{"compound": "hafnium diboride (HfB2)", "space_group": "P6/mmm", "system": "Cl interstitial (Cl_{i}), p(HCl) = p(H2) = 1 bar, assuming no compound formation", "method": "RPBE on rescaled r2SCAN geometries", "remark": "not checked against measurements", "base-10 logarithm of the solid solubility of chlorine at 100 °C in atoms per matrix atom": -182.3, "base-10 logarithm of the solid solubility of chlorine at 400 °C in atoms per matrix atom": -103.6, "base-10 logarithm of the solid solubility of chlorine at 800 °C in atoms per matrix atom": -66.9}